At the level of a mean-field microkinetic model on r²SCAN+rVV10//rev-vdW-DF2 (worse than guessing on published processes), thermal ALD of Ir on Ir(111) from Ir(C2H4)2Cp, then CH3CH2I, then H2 (doses: 10 Pa for 2 s then 100 Pa for 10 s then 100 Pa for 10 s, with 5 s purges) (remark: this model missed its lab check; the model has no sink for the precursor's carbon, so any that stays limits growth; self-limited growth) shows a net growth per cycle (GPC) of Ir at 300 °C of 0.81 atoms/nm² and a net growth per cycle (GPC) of Ir at 400 °C of 1.8 atoms/nm².